Computed values

| compound | functional | remark | result |
|---|---|---|---|
| melt-quenched amorphous Ge₂₀P₁₀Se₅₂Te₁₈ | r²SCAN+rVV10 | a learned potential made the glass | harmonic phonon specific heat at 500 K 0.299 kJ/(kg K); harmonic phonon specific heat at 600 K 0.301 kJ/(kg K) |
| melt-quenched amorphous Nb₀.₅₃La₀.₄₇O₂.₀₃ | r²SCAN+rVV10 | a learned potential made the glass | harmonic phonon specific heat at 500 K 0.463 kJ/(kg K); harmonic phonon specific heat at 600 K 0.477 kJ/(kg K) |
| melt-quenched amorphous La₀.₅₃Ti₀.₃₅Y₀.₁₂O₁.₆₇₅ | r²SCAN+rVV10 | a learned potential made the glass | harmonic phonon specific heat at 500 K 0.475 kJ/(kg K); harmonic phonon specific heat at 600 K 0.488 kJ/(kg K) |
| melt-quenched amorphous As₁₅Ge₂₅Te₆₀ | r²SCAN+rVV10 | a learned potential made the glass | harmonic phonon specific heat at 500 K 0.233 kJ/(kg K); harmonic phonon specific heat at 600 K 0.233 kJ/(kg K) |
| a-B₃₇W₆₃ | r²SCAN | a learned potential made the glass | harmonic phonon specific heat at 100 K 0.0972 kJ/(kg K); harmonic phonon specific heat at 150 K 0.125 kJ/(kg K); harmonic phonon specific heat at 200 K 0.145 kJ/(kg K); harmonic phonon specific heat at 250 K 0.159 kJ/(kg K); harmonic phonon specific heat at 300 K 0.169 kJ/(kg K); harmonic phonon specific heat at 400 K 0.183 kJ/(kg K) |
| amorphous Si67C33 at 2.376 g/cm³ | r²SCAN+rVV10 | a learned potential made the glass | harmonic phonon specific heat at 100 K 0.228 kJ/(kg K); harmonic phonon specific heat at 150 K 0.406 kJ/(kg K); harmonic phonon specific heat at 200 K 0.553 kJ/(kg K); harmonic phonon specific heat at 250 K 0.668 kJ/(kg K); harmonic phonon specific heat at 300 K 0.754 kJ/(kg K); harmonic phonon specific heat at 400 K 0.870 kJ/(kg K) |
| amorphous Sn44Zn30Si14In12 oxide | r²SCAN+rVV10 | a learned potential made the glass | harmonic phonon specific heat at 500 K 0.503 kJ/(kg K); harmonic phonon specific heat at 600 K 0.521 kJ/(kg K) |
| melt-quenched amorphous HfOxNy (N/(N+O) = 0.5) | r²SCAN+rVV10 | a learned potential made the glass | harmonic phonon specific heat at 100 K 0.108 kJ/(kg K); harmonic phonon specific heat at 150 K 0.155 kJ/(kg K); harmonic phonon specific heat at 200 K 0.192 kJ/(kg K); harmonic phonon specific heat at 250 K 0.221 kJ/(kg K); harmonic phonon specific heat at 300 K 0.242 kJ/(kg K); harmonic phonon specific heat at 400 K 0.270 kJ/(kg K) |